Computed values

r2SCAN gives the neutral copper vacancy (next to 10 Cu and 2 Si) in Cu7Si (No. 225) (32-atom supercell) an avg. 1NN radial relaxation around the defect (+ outward, − inward) of -0.032 Å and a largest displacement magnitude among host-lattice atoms of 0.043 Å.

LDA predicts that the (001) facet of TlO4Br (No. 62) (7.6 Å thick layer) has an E_surf of 0.2 J/m².

r2SCAN predicts that the neutral palladium vacancy in UPd2S4 (No. 15) (28-atom host supercell, chemical potentials taken from the elemental phases) has an E_form of 1.9 eV.

PBEsol gives Mo3WRh8 (No. 8) an atomic volume of 14 Å³/atom.

r²SCAN+rVV10 gives RbCsAu4P2 (No. 22) a median energy of optical excitations of 2.704 eV.

r²SCAN+rVV10 gives a neutral oxygen self-interstitial in NiCO5 (No. 1) (35-atom supercell) a maximum local spin moment of 1.527 Bohr magnetons.

LDA predicts that the (11-20) surface of Ti2GaN (R3m) (4.4 Å film) has a DOS within ~0.2 eV of EF of 0.591 states/eV per atom.

HSE06 gives the (11-20) facet of BaThSb2 (No. 166) (11.5 Å thick layer) an electron affinity χ of 3.3 eV.

r2SCAN predicts that NbMnAs (No. 189) (remark: not the ground state) has a total magnetic moment per atom of 1.2 Bohr magnetons per atom.

PBEsol gives Sc5TiIn6 (No. 71) a bulk elastic modulus of 77 GPa.

PBEsol predicts that the neutral phosphorus vacancy (site 1 of 3) in In2PSb (No. 156) (36-atom host supercell, chemical potentials taken from the elemental phases) has an E_form of 1.7 eV.

SevenNet-0 (machine-learned potential) gives the (010) facet of BaO6Cl2 (No. 43) (10.0 Å thick layer) an E_surf of 0.2 J/m².

r2SCAN gives the neutral nickel vacancy (8-fold site) in Sc2Ni3Sn2 (No. 160) (28-atom supercell) a DOS within ~0.4 eV of EF of 0.653 states/eV per atom.

HSE12s predicts that the (010) facet of In2ZrF6 (No. 12) (7.7 Å thick layer) has a calculated minimum vertical band gap of 4.351 eV.

r2SCAN predicts that Mg2AgGaSe4 (No. 121) has a bulk elastic modulus of 53 GPa.

r2SCAN predicts that Hf3Zr3In8 (Amm2) has a heat of formation of -0.2 eV per atom.